First-principles data

formula; case; theory; Si-Br Wiberg bond order (bond to the leaving group); intrinsic atomic orbital charge on the central Si [e]; intrinsic atomic orbital charge on the leaving Br [e]; Si-F Wiberg bond order (new bond)
intermediate in the aqueous cleavage of the Si-Br bond of Si(SiH3)3-Br (a cluster model of silicon after a halogen's etch) by HF2⁻; "4 further explicit waters, etchant at 1 mol/L, associative path; at this point: adduct"; ωB97M-V/SMD//B3LYP-D4; 0.30; 0.39; -0.67; 0.41